Simulation summary

When a neutral missing Ge atom (site 2 of 3) in Si2CGe [Cm] (24-atom cell) is calculated with PBE+rVV10L, the density of states within about 0.4 eV of the Fermi level is 0.149 states/eV per atom.